According to binary-encounter-Bethe (BEB) theory on Hartree-Fock orbitals with an ωB97M-V threshold, gaseous MgS (name: magnesium monosulfide) (remark: not checked against measurements) has a σ_max (total electron-impact ionization) of 10.3 Å² and an incident electron energy at maximum ionization cross section of 42 eV.

At the binary-encounter-Bethe (BEB) theory on Hartree-Fock orbitals with an ωB97M-V threshold level, gaseous OtBu (name: tert-butoxyl radical) shows a σ_max (total electron-impact ionization) of 11.4 Å².

According to binary-encounter-Bethe (BEB) theory on Hartree-Fock orbitals with an ωB97M-V threshold, gaseous BCl(OH) (name: chloro(hydroxo)boron) (remark: not checked against measurements) has a σ_max (total electron-impact ionization) of 6.55 Å² and an incident electron energy at maximum ionization cross section of 76 eV.

According to binary-encounter-Bethe (BEB) theory on Hartree-Fock orbitals with an ωB97M-V threshold, gaseous RuMe(CO) (name: carbonyl(methyl)ruthenium) (remark: not checked against measurements; Hartree-Fock's electronic state may differ from DFT's) has a σ_max (total electron-impact ionization) of 12.0 Å² and an incident electron energy at maximum ionization cross section of 78 eV.

According to binary-encounter-Bethe (BEB) theory on Hartree-Fock orbitals with an ωB97M-V threshold, gaseous Al(EtCp) (name: (ethylcyclopentadienyl)aluminium) (remark: not checked against measurements) has a σ_max (total electron-impact ionization) of 19.2 Å² and an incident electron energy at maximum ionization cross section of 67 eV.

At the binary-encounter-Bethe (BEB) theory on Hartree-Fock orbitals with an ωB97M-V threshold level, gaseous GeEt2 (name: diethylgermanium) (remark: not checked against measurements) shows a σ_max (total electron-impact ionization) of 15.3 Å² and an incident electron energy at maximum ionization cross section of 67 eV.

According to binary-encounter-Bethe (BEB) theory on Hartree-Fock orbitals with an ωB97M-V threshold, gaseous SiMe3(nBu) (name: butyltrimethylsilane) (remark: not checked against measurements) has a σ_max (total electron-impact ionization) of 22.6 Å² and an incident electron energy at maximum ionization cross section of 72 eV.

At the binary-encounter-Bethe (BEB) theory on Hartree-Fock orbitals with an ωB97M-V threshold level, gaseous WBr2 (name: tungsten dibromide) (remark: not checked against measurements; Hartree-Fock's electronic state may differ from DFT's) shows a σ_max (total electron-impact ionization) of 13.0 Å² and an incident electron energy at maximum ionization cross section of 63 eV.

At the binary-encounter-Bethe (BEB) theory on Hartree-Fock orbitals with an ωB97M-V threshold level, gaseous SnCl(OMe) (name: chloro(methoxo)tin) (remark: not checked against measurements) shows a σ_max (total electron-impact ionization) of 11.2 Å² and an incident electron energy at maximum ionization cross section of 70 eV.

At the binary-encounter-Bethe (BEB) theory on Hartree-Fock orbitals with an ωB97M-V threshold level, gaseous ScH(OMe)2 (name: hydridodimethoxoscandium) (remark: not checked against measurements; Hartree-Fock's electronic state may differ from DFT's) shows a σ_max (total electron-impact ionization) of 12.5 Å² and an incident electron energy at maximum ionization cross section of 80 eV.

At the binary-encounter-Bethe (BEB) theory on Hartree-Fock orbitals with an ωB97M-V threshold level, gaseous CHF2CF2 (name: 1,1,2,2-tetrafluoroethyl radical) shows a σ_max (total electron-impact ionization) of 6.94 Å².

According to binary-encounter-Bethe (BEB) theory on Hartree-Fock orbitals with an ωB97M-V threshold, gaseous PdH2 (name: palladium dihydride) (remark: not checked against measurements; Hartree-Fock's electronic state may differ from DFT's; a species has a lower, rearranged form) has a σ_max (total electron-impact ionization) of 5.92 Å² and an incident electron energy at maximum ionization cross section of 78 eV.

At the binary-encounter-Bethe (BEB) theory on Hartree-Fock orbitals with an ωB97M-V threshold level, gaseous PtF6 (name: platinum hexafluoride) (remark: not checked against measurements; its ionization threshold is unsure; Hartree-Fock's electronic state may differ from DFT's) shows a σ_max (total electron-impact ionization) of 8.91 Å² and an incident electron energy at maximum ionization cross section of 130 eV.

At the binary-encounter-Bethe (BEB) theory on Hartree-Fock orbitals with an ωB97M-V threshold level, gaseous Cr(CO)5 (name: pentacarbonylchromium) (remark: not checked against measurements; its ionization threshold is unsure; Hartree-Fock's electronic state may differ from DFT's) shows a σ_max (total electron-impact ionization) of 16.0 Å² and an incident electron energy at maximum ionization cross section of 100 eV.

At the binary-encounter-Bethe (BEB) theory on Hartree-Fock orbitals with an ωB97M-V threshold level, gaseous AlH(OEt) (name: ethoxohydridoaluminium) (remark: not checked against measurements) shows a σ_max (total electron-impact ionization) of 10.3 Å² and an incident electron energy at maximum ionization cross section of 71 eV.

According to binary-encounter-Bethe (BEB) theory on Hartree-Fock orbitals with an ωB97M-V threshold, gaseous TaCl5 (name: tantalum pentachloride) (remark: not checked against measurements; Hartree-Fock's electronic state may differ from DFT's) has a σ_max (total electron-impact ionization) of 18.2 Å² and an incident electron energy at maximum ionization cross section of 73 eV.

At the binary-encounter-Bethe (BEB) theory on Hartree-Fock orbitals with an ωB97M-V threshold level, gaseous InCl3 (name: indium trichloride) (remark: not checked against measurements) shows a σ_max (total electron-impact ionization) of 12.6 Å² and an incident electron energy at maximum ionization cross section of 73 eV.

At the binary-encounter-Bethe (BEB) theory on Hartree-Fock orbitals with an ωB97M-V threshold level, gaseous SiF3(NiPr2) (name: (diisopropylamino)trifluorosilane) (remark: not checked against measurements) shows a σ_max (total electron-impact ionization) of 21.4 Å² and an incident electron energy at maximum ionization cross section of 87 eV.

At the binary-encounter-Bethe (BEB) theory on Hartree-Fock orbitals with an ωB97M-V threshold level, gaseous AlCl(AsH3) (name: (arsine)chloroaluminium) (remark: not checked against measurements) shows a σ_max (total electron-impact ionization) of 12.1 Å² and an incident electron energy at maximum ionization cross section of 56 eV.

According to binary-encounter-Bethe (BEB) theory on Hartree-Fock orbitals with an ωB97M-V threshold, gaseous PtH (name: platinum monohydride) (remark: not checked against measurements; its ionization threshold is unsure; Hartree-Fock's electronic state may differ from DFT's) has a σ_max (total electron-impact ionization) of 7.24 Å² and an incident electron energy at maximum ionization cross section of 68 eV.

At the binary-encounter-Bethe (BEB) theory on Hartree-Fock orbitals with an ωB97M-V threshold level, gaseous ReI5 (name: rhenium pentaiodide) (remark: not checked against measurements; its ionization threshold is unsure; Hartree-Fock's electronic state may differ from DFT's) shows a σ_max (total electron-impact ionization) of 29.8 Å² and an incident electron energy at maximum ionization cross section of 56 eV.

According to binary-encounter-Bethe (BEB) theory on Hartree-Fock orbitals with an ωB97M-V threshold, gaseous IrOI (name: iodooxoiridium) (remark: not checked against measurements; its ionization threshold is unsure; Hartree-Fock's electronic state may differ from DFT's; a ground state's spin is unsure; spin-contaminated) has a σ_max (total electron-impact ionization) of 11.0 Å² and an incident electron energy at maximum ionization cross section of 71 eV.

According to binary-encounter-Bethe (BEB) theory on Hartree-Fock orbitals with an ωB97M-V threshold, gaseous TiCl4(OH2) (name: aquatetrachlorotitanium) (remark: not checked against measurements; Hartree-Fock's electronic state may differ from DFT's) has a σ_max (total electron-impact ionization) of 17.2 Å² and an incident electron energy at maximum ionization cross section of 75 eV.

At the binary-encounter-Bethe (BEB) theory on Hartree-Fock orbitals with an ωB97M-V threshold level, gaseous B(OiPr)2 (name: diisopropoxoboron) (remark: not checked against measurements) shows a σ_max (total electron-impact ionization) of 19.9 Å² and an incident electron energy at maximum ionization cross section of 80 eV.